Computed values

crystal & space group & method & shortest V nearest-neighbour distance [Å] & largest V–ligand distance in the first coordination shell [Å] \\
\hline
VWMo$_{2}$Se$_{5}$Te$_{3}$ & Pm & r2SCAN+D3(BJ) & 2.476 & 2.680 \\